First-principles data

Task: estimate the derived from AFQMC on cohesion (with the RPA's size correction) result for Au1 Ge1 Mo1 P3 in R3m, #160.
Answer: electron correlation contribution to the cohesive energy 3.08 eV per atom

Task: estimate the derived from AFQMC on cohesion (with the RPA's size correction) result for ilmenite-type ZnSnO3 in R-3.
Answer: electron correlation contribution to the cohesive energy 1.96 eV per atom